Q: What does r2SCAN meta-GGA give for Ca2Pt4AgGe3 [P-4m2]?
A: The plasma energy is 4.53 eV, the r.m.s. Fermi speed is 5.59 ×10⁵ m/s, the ρλ is 14.0 ×10⁻¹⁶ Ω m², the smallest intraband plasma frequency is 3.67 eV, the max. plasma freq. is 4.91 eV and the ρλ along the most favorable axis is 11.2 ×10⁻¹⁶ Ω m².

Q: What does r2SCAN meta-GGA give for Ta3W2Pd [No. 123]?
A: The plasma energy is 4.49 eV, the r.m.s. Fermi speed is 3.93 ×10⁵ m/s, the ρλ is 10.8 ×10⁻¹⁶ Ω m², the smallest intraband plasma frequency is 4.39 eV, the max. plasma freq. is 4.67 eV and the ρλ along the most favorable axis is 10.4 ×10⁻¹⁶ Ω m².

Task: estimate the r2SCAN meta-GGA result for VWCr [No. 107].
Answer: plasma energy 6.14 eV, r.m.s. Fermi speed 6.97 ×10⁵ m/s, ρλ 9.37 ×10⁻¹⁶ Ω m², smallest intraband plasma frequency 5.62 eV, max. plasma freq. 6.38 eV and ρλ along the most favorable axis 8.69 ×10⁻¹⁶ Ω m²

Task: estimate the r2SCAN meta-GGA result for Y11Cu4Zn9 [No. 65].
Answer: plasma energy 2.67 eV, r.m.s. Fermi speed 2.91 ×10⁵ m/s, ρλ 22.1 ×10⁻¹⁶ Ω m², smallest intraband plasma frequency 1.39 eV, max. plasma freq. 4.00 eV and ρλ along the most favorable axis 10.7 ×10⁻¹⁶ Ω m²

Q: What does r2SCAN meta-GGA give for CaNiGeH [No. 129]?
A: The plasma energy is 4.32 eV, the r.m.s. Fermi speed is 5.88 ×10⁵ m/s, the ρλ is 15.6 ×10⁻¹⁶ Ω m², the smallest intraband plasma frequency is 1.27 eV, the max. plasma freq. is 5.22 eV and the ρλ along the most favorable axis is 10.8 ×10⁻¹⁶ Ω m².

Task: estimate the r2SCAN meta-GGA result for Sc6MgSb2 [No. 189].
Answer: plasma energy 1.99 eV, r.m.s. Fermi speed 2.20 ×10⁵ m/s, ρλ 30.0 ×10⁻¹⁶ Ω m², smallest intraband plasma frequency 1.46 eV, max. plasma freq. 2.76 eV and ρλ along the most favorable axis 16.5 ×10⁻¹⁶ Ω m²

Q: What does r2SCAN meta-GGA give for HfZrCO [R3m]?
A: The plasma energy is 5.72 eV, the r.m.s. Fermi speed is 7.91 ×10⁵ m/s, the ρλ is 12.9 ×10⁻¹⁶ Ω m², the smallest intraband plasma frequency is 3.38 eV, the max. plasma freq. is 6.59 eV and the ρλ along the most favorable axis is 9.95 ×10⁻¹⁶ Ω m².

Task: estimate the r2SCAN meta-GGA result for Na3Pu3VS8 [No. 166].
Answer: plasma energy 0.28 eV, r.m.s. Fermi speed 0.39 ×10⁵ m/s, ρλ 337 ×10⁻¹⁶ Ω m², smallest intraband plasma frequency 0.04 eV, max. plasma freq. 0.34 eV and ρλ along the most favorable axis 230 ×10⁻¹⁶ Ω m²